DFT results

AgAuSb₂Te₄ (C2/c) / r2SCAN / shear modulus: 11 GPa / Young's modulus: 27 GPa
Lu₆C₂O₂N (C2/m) / r2SCAN / shear modulus: 101 GPa / Young's modulus: 242 GPa
DyNiSn (Pnma) / r2SCAN / shear modulus: 46 GPa / Young's modulus: 119 GPa
Bi₅Pd₂Ge₃Sb₅O₃₀ (P312) / r2SCAN+rVV10 / shear modulus: 71 GPa / Young's modulus: 186 GPa
PbBrF (P4/nmm) / r2SCAN / shear modulus: 17 GPa / Young's modulus: 45 GPa
HfTiTa₂Al₃ (P-6m2) / r2SCAN / shear modulus: 101 GPa / Young's modulus: 248 GPa
RbGaP₂ (P2₁) / r2SCAN / shear modulus: 20 GPa / Young's modulus: 50 GPa
LiInO₂ (Pna2₁) / r2SCAN / shear modulus: 27 GPa / Young's modulus: 73 GPa
InN (F-43m) / r2SCAN+rVV10 / shear modulus: 54 GPa / Young's modulus: 143 GPa
Fe₅O₆ (Cmc2₁) / r2SCAN+U / shear modulus: 49 GPa / Young's modulus: 134 GPa
ordered Hf₃Te₁.₅S₀.₅ (P4mm) / PBEsol / shear modulus: 45 GPa / Young's modulus: 110 GPa
wolframite-type ScTaO4 (P2/c) / r2SCAN / shear modulus: 79 GPa / Young's modulus: 209 GPa
AlH3 (R-3c) / r2SCAN / shear modulus: 49 GPa / Young's modulus: 103 GPa
orthorhombic MnGeN₂ / r2SCAN / shear modulus: 76 GPa / Young's modulus: 198 GPa
CdAl₂O₄ (R-3) / r2SCAN / shear modulus: 36 GPa / Young's modulus: 98 GPa
Sn₆Bi₃Sb (R3m) / r2SCAN+rVV10 / shear modulus: 24 GPa / Young's modulus: 63 GPa